First-principles data

[DFT (r2SCAN)] TlAgSnFCl5 (space group #44) (remark: doubtful: the cell and its end members may not have kept one structure): formation energy referenced to the I4mm phases of Tl2SnFCl5 and Ag2SnFCl5 = 1.249 meV per atom